First-principles data

crystal & space group & system & functional & remark & reduction in lattice thermal conductivity at 300 K [%] & added lattice thermal resistivity Δ(1/κL) at 300 K [m K/kW] \\
\hline
ZnInGaO₄ & No. 160 & B_In, ordered model, charge +3, 1 unpaired electron, B relaxed off the site, no free-carrier scattering, 1e20 defects/cm³, averaged over directions & HSE06 (partly with r2SCAN force constants) + T-matrix and Boltzmann transport & the same calculation in r2SCAN missed its lab check on dopants that give free carriers; the defect's scattering is probably a little low; leaves out scattering by the defect's spin or reorientation; the real, disordered material conducts heat much less well; probably a little high, from the phonon mesh & 36 & 23 \\